At the PBEsol level, CoFe (equiatomic iron-cobalt) (Pm-3m, no. 221) (fully relaxed (112)[-1-11] shear deformation) shows a min. Co-Co distance at max. stress (neighbors defined at zero strain) of 2.66 Å, a maximum Co-Co distance at maximum stress among pairs that are neighbors at zero strain of 3.11 Å, a min. Fe-Fe distance at max. stress (neighbors defined at zero strain) of 2.66 Å, a maximum Fe-Fe distance at maximum stress among pairs that are neighbors at zero strain of 3.11 Å, a d_min(Co–Fe) at peak stress (neighbor pairs of the unstrained lattice) of 2.4 Å and a largest separation of initially neighbouring cobalt and iron atoms at the highest stress reached of 2.47 Å.